Q: What does r²SCAN give for Na$_{5}$ReO$_{6}$ [C2/m, No. 12]?
A: The average electron effective mass is 2.10 m_0.

Q: What does r²SCAN give for ordered ScGa$_{1.5}$Al$_{1.5}$ [Pmmm, No. 47]?
A: The calculated band gap is 0.00 eV.

Task: estimate the r²SCAN result for Ta$_{2}$NbO$_{7}$F [Cmmm, No. 65].
Answer: hole effective mass along the c axis 1.4 m_0, m$_{h}$* along a 2.1 m_0 and hole effective mass along the b axis 5.5 m_0

Q: What does r²SCAN give for KPSe2S [Immm]?
A: The r2SCAN band gap without spin-orbit coupling is 1.30 eV.

Task: estimate the r²SCAN result for Ba4CeIr3O12 [C2/m].
Answer: cell volume per atom 14.8 Å³/atom

Q: What does r²SCAN give for GaIrS [Pmn21]?
A: The average Bader charge of Ga is 0.70 e, the average Bader charge of Ir is -0.24 e and the average Bader charge of S is -0.46 e.

Q: What does r2SCAN+U give for MnInF$_{4}$ [P$\bar{1}$, No. 2]?
A: The elastic stiffness C45 is -3.4 GPa, the elastic stiffness C46 is -14.3 GPa and the elastic stiffness C56 is -8.4 GPa.

Task: estimate the r²SCAN result for BaSc$_{2}$F$_{8}$ [C2/m, No. 12].
Answer: 5p orbital population per Ba atom (occupied states) 5.9, centroid of the occupied Ba 5p PDOS (E$_{VBM}$ = 0) -8.42 eV, 3d orbital population per Sc atom (occupied states) 1.0, centroid of the occupied Sc 3d PDOS (E$_{VBM}$ = 0) -2.60 eV, 2p orbital population per F atom (occupied states) 5.6 and centroid of the occupied F 2p PDOS (E$_{VBM}$ = 0) -1.79 eV